Calculated properties

Within PBEsol, neutral N in an interstitial position (Nᵢ) in ruthenium dioxide (RuO₂) in P4₂/mnm (24-atom simulation cell, +1% equibiaxial strain parallel to (001)) is found to have a DOS within ~0.4 eV of EF of 0.588 states/eV per atom.

A neutral Nb vacancy (site 1 of 2) in Nb2WMoSe8 in Pmm2 (24-atom cell) was studied in LDA, where its DOS within ~0.4 eV of EF equals 0.447 states/eV per atom.

NbWMo2Se8 in Pmm2 was studied in optB86b-vdW, where its DOS within ~0.4 eV of EF equals 0.292 states/eV per atom.

Zn substituting for Ag (site 3 of 4) in AgAl in Pm (under +1.5% of biaxial strain in the (001) plane, 25% Zn) was studied in WC (remark: doubtful: the k-mesh, or the interpolation on it, may be too coarse), where its DOS within ~0.4 eV of EF equals 0.342 states/eV per atom.

Substitutional B on the Si site (BSi) in TaSiC₂ in R3m (substitution level 1/7) was studied in WC, where its DOS within ~0.4 eV of EF equals 0.338 states/eV per atom.

hafnium carbide (HfC) in I4/mmm (at a (001) biaxial strain of +1%) was studied in LAK, where its DOS within ~0.4 eV of EF equals 0.116 states/eV per atom.

titanium (Ti) in Im3̄m was studied in PBEsol, where its DOS within ~0.4 eV of EF equals 2.274 states/eV per atom.

A neutral V vacancy in a sheet of VOCl (24-atom cell) was studied in r2SCAN, where its DOS within ~0.4 eV of EF equals 0.412 states/eV per atom, its spin polarization around the Fermi energy equals 99.97 %, its M_tot per cell equals 11 Bohr magnetons and its maximum local spin moment equals 1.259 Bohr magnetons.

Within r2SCAN, a neutral Al-on-Zr antisite defect (AlZr) in tetragonal zirconium trialuminide (supercell size: 40 atoms) is found to have a DOS within ~0.4 eV of EF of 0.302 states/eV per atom.

A neutral Ta vacancy in TiTa2Nb2N5 in I4/mmm (50-atom cell) was studied in PBEsol, where its DOS within ~0.4 eV of EF equals 0.391 states/eV per atom.

Hf substituting for Ti (next to 2 C and 4 N) in Ti5C2N3 in I4/mmm (20% Hf) was studied in PBE, where its DOS within ~0.4 eV of EF equals 0.329 states/eV per atom.

Substitutional B on the Si site (BSi) (site 2 of 2) in SnGe₅Si₂ in P3m1 (substitution level 1/8) was studied in PBEsol (remark: doubtful), where its DOS within ~0.4 eV of EF equals 0.088 states/eV per atom.

A neutral vacancy on the Nb sublattice (VNb) (site 3 of 4) in Nb₅Hf₃N₈ in Pmm2 (supercell size: 32 atoms) was studied in PBE, where its DOS within ~0.4 eV of EF equals 0.292 states/eV per atom.

A neutral vacancy on the B sublattice (VB) (9-fold site) in FeTiB₂ in Pmn2₁ (supercell size: 32 atoms) was studied in PBE (remark: not the ground state), where its DOS within ~0.4 eV of EF equals 0.590 states/eV per atom, its spin polarization around the Fermi energy equals -1.83 %, its M_tot per cell equals 9.053 Bohr magnetons and its maximum local spin moment equals 1.333 Bohr magnetons.

W₂NbTa in P2/m was studied in r2SCAN, where its DOS within ~0.4 eV of EF equals 0.670 states/eV per atom.

Within LDA, NbTaS₃Se in P3m1 (remark: doubtful) is found to have a DOS within ~0.4 eV of EF of 0.663 states/eV per atom.

Substitutional Bi on the Te site (BiTe) (site 1 of 2) in Sn₄SSe₅Te₂ in P3m1 (16.7% Bi doping) was studied in PBE+D3(BJ), where its DOS within ~0.4 eV of EF equals 0.279 states/eV per atom.

Substitutional Nb on the Ti site (NbTi) (site 3 of 3) in Ti₃HfBe₄Si₄ in P2/m (substitution level 1/6) was studied in PBE, where its DOS within ~0.4 eV of EF equals 0.268 states/eV per atom.

Within LDA, substitutional Ge on the Si site (GeSi) (next to 3 Ni and 6 Pd) in NiPdSi in P6̄2m (16.7% Ge doping) is found to have a DOS within ~0.4 eV of EF of 0.283 states/eV per atom.

Within PBE+D3(BJ), NbWS3Se in Pmm2 is found to have a DOS within ~0.4 eV of EF of 0.413 states/eV per atom.

Within LDA, a neutral Si vacancy (site 1 of 5) in CSi5 in P3m1 (24-atom cell) (remark: doubtful) is found to have a DOS within ~0.4 eV of EF of 0.244 states/eV per atom.

Within PBE, substitutional Al on the Pb site (AlPb) (next to 10 Pb and 2 Sb) in Pb₄Sb in P1̄ (substitution level 1/28) (remark: doubtful: the cells may differ in a second way, such as a distortion that only some of them made, so their differences needn't come from the stated change) is found to have a DOS within ~0.4 eV of EF of 0.546 states/eV per atom.

Substitutional Ni (NiFe) in bcc iron in Im3̄m (12.5% Ni doping) was studied in RPBE, where its DOS within ~0.4 eV of EF equals 0.885 states/eV per atom, its spin polarization around the Fermi energy equals -32.79 %, its M_tot per cell equals 18.89 Bohr magnetons and its maximum local spin moment equals 2.680 Bohr magnetons.

Within PBE+D4, AlIn₂P₂Sb in P3m1 is found to have a DOS within ~0.4 eV of EF of 0.083 states/eV per atom.